* AlN, nearest-neighbor Ge$_{Al}$–V$_{Al}$ pair, charge +1, spin 3/2, about Cs symmetry, nucleus: Al with 4 N at 1.87 to 1.89 Å, 1.88 Å from the atom with the most spin, mean of 2 alike: r2SCAN on HSE06 geometries atomic spin population (Voronoi partitioning) -0.002 electrons
* Sn at the hcp Ru Σ13 (31$\bar{4}$0)[0001] symmetric tilt boundary, one solute atom per 0.83 nm²: r2SCAN (remark: only its sign was checked against measurements; the host has moments that may be an artifact) Rice-Wang strengthening energy per solute atom (positive = strengthening, negative = embrittling), solute left at its as-cleaved site -1.33 eV, solute-induced change in work of separation, without solute migration to a more stable surface site -0.26 J m-2